intermediate in the gas-phase ligand metathesis MoOCl4 + AlH3 → MoH(O)Cl3 + AlH2Cl, singlet state, after bond formation but before bond cleavage; ωB97X-V; length of the extra molybdenum-aluminum bond connecting the two reaction partners: 3.18 Å; Mo-Al Mayer bond order (extra bond between the reactants): 0.20; sum of Hirshfeld atomic charges Σq over the fragment from reactant 1: -0.03 e